{"compound": "LaHgHfP3", "space_group": "P21/m", "method": "DFT-PBEsol", "V/N [Å3/atom]": 21}
{"compound": "TaNiGe", "space_group": "Pnma", "method": "DFT-PBEsol", "V/N [Å3/atom]": 14}
{"compound": "orthorhombic BaHN", "space_group": "#63", "method": "DFT-PBEsol", "V/N [Å3/atom]": 18}
{"compound": "monoclinic InAu2Sb", "space_group": "#6", "system": "-1.5% uniaxial deformation along [010]", "method": "DFT-r2SCAN", "V/N [Å3/atom]": 22}